First-principles data

Compound	Theory	Remark	Migration barrier of the Rh vacancy [eV]	Migration barrier of the Rh self-interstitial [eV]
Rh self-diffusion (bulk)	PBEsol	the same calculation in r2SCAN missed its lab check	2.03	0.18